Simulation summary

Within r2SCAN+rVV10, a surface Co atom (bonded to 9 Co, and to Cl of the adsorbate; 0.1 Å above the adsorbate-free surface's top heavy atom; one of 9 alike) beside reacted PCl3 (split into P (on Co) and 3 × Cl (on Co)) on clean (0001) surface of cobalt (adsorption density 1.19 nm⁻²) (remark: other products may be lower) is found to have a shortest bond length Co-Co of 2.42 Å, a longest bond length Co-Co of 2.50 Å and a bond length Co-Cl (to the adsorbate) of 2.32 Å.